| compound | case | functional | remark | log10 of the uptake rate on O-covered Ru over that on SiO2 (150 °C) | log10 of the uptake rate on O-covered Ru over that on SiO2 (250 °C) | log10 of the uptake rate on O-covered Ru over that on SiO2 (350 °C) |
|---|---|---|---|---|---|---|
| Ru(0001), with a quarter layer of O in hcp hollows (2×2) versus amorphous SiO2 with 4.1 OH per nm² | initial uptake of (cyclopentadienyl)tris(dimethylamido)hafnium with no inhibitor, precursor at 10 Pa | transition-state theory on r2SCAN+rVV10 (no better than guessing on published processes) | this method missed its lab check on sticking probabilities; first steps on ideal surfaces, not a film's selectivity; one patch of a glass that a learned potential made; the slab has a lower form; this approach missed its lab check on selectivity; uptake on O-covered Ru may be too high | 0.0 | 0.0 | 0.0 |